Simulation summary

compound & system & method & result \\
\hline
α-Al$_2$O$_3$ & oxygen-site nitrogen, charge +2, spin 1/2, about C1 symmetry, nucleus: Al with 6 O at 1.84 to 2.04 Å, 2.88 Å from the atom with the most spin & PBEsol on HSE06 geometries & ²⁷Al quadrupolar coupling constant 5.87 MHz; net spin within the atom's Voronoi cell 0.009 electrons \\
w-AlN & nitrogen-site carbon neighboring a nitrogen monovacancy, charge +3, spin 1/2, about Cs symmetry, nucleus: Al with 2 N at 1.80 Å and 1 C at 1.89 Å, 1.89 Å from the atom with the most spin & HSE & ²⁷Al quadrupolar coupling constant 32.4 MHz; η 0.06; net spin within the atom's Voronoi cell -0.004 electrons; s-projected spin magnetization within the atom's PAW sphere -0.005 electrons; PAW-sphere p spin population of the atom -0.006 electrons; N$_d$↑ − N$_d$↓ in the atom's PAW sphere 0.007 electrons \\